When substitutional Ga in Pd (1 in 27) is calculated with RPBE (remark: doubtful: it includes the strain energy of another functional's geometry), the energy of substitution is -2.18 eV.
We ran PET-OMat-S (machine-learned potential) on a W atom occupying a Mo lattice site in Ti3MoCN3 (space group Amm2) (1 in 4) and found that its energy of substitution is 0.36 eV.
We ran DFT (LDA) on a Bi atom occupying a Te lattice site in a sheet of MoSTe (1 in 12) (remark: doubtful: it includes the strain energy of another functional's geometry) and found that its energy of substitution is 1.18 eV.
When Bi substituting for Pt in PtSSe (space group P-3m1) (1 in 8) is calculated with DFT (LDA) (remark: doubtful: it includes the strain energy of another functional's geometry), the energy of substitution is 1.32 eV.